Crystal, Symmetry, Case, measured, Theory, Theoretical minimum direct energy gap [eV]
O₂Ti, P4₂/nmc, constrained to the HfO₂ lattice, "unstrained O2Ti (anatase, I41/amd): smallest direct gap 3.5 eV", r2SCAN, 2.513
AlAs₂In₃Sb₂, C2, "+1.6% equibiaxial strain in (100), other strain components zero", -, mBJ, 0.570
GeSi, R3̄m, -, -, LDA, 0.646
GaAl2PAs2, I-4m2, +1% biaxial strain in the (001) plane, -, PBE0@PBE, 2.532
B2AsSb, R3m, "+2% uniaxial strain along [0001], other dimensions held", -, PBE, 1.316
InGaSe2, I222, +2% biaxial strain in the (001) plane, -, PBE, 0.190
Fe2GeS2Se, Pc, -, -, GLLB-SC, 0.579
CdHgS₂, P3m1, [0001] axis strained uniaxially by +2%, -, GW (G0W0 from PBE), 0.672
Al₄MgO₈Zn, F4̄3m, ε_biax = +0.75% in the (001) plane, -, PBE, 4.238
O₄SiSn, I4̄, constrained to the GeSiO₄ lattice, -, PBE0, 6.302
CO₆Si₂, C2, ε_biax = -1.5% in the (001) plane, -, PBE0@PBE, 9.530
HfO₄Zr, Pc, ε_biax = +2.25% in the (010) plane, -, HSE06@PBE, 5.896
cubic Br₃CsSn, Pm3̄m, -, -, PBEsol, 0.598
HfSi3O8, C2, -, -, WC, 5.340
O₃Sc₂, R3m, under 4 GPa, O3Sc2 (Ia-3) at ambient pressure: band gap 5.7 eV, LAK, 4.204
Bi₄ClO₄P, C2/m, -, -, HSE06@PBE, 0.998